When a neutral O monovacancy (3-fold site) in Hf5 K4 O12 (P-3m1) (42-atom cell, from the pure elements) is calculated with DFT-PBEsol, the E_f is 6.35 eV.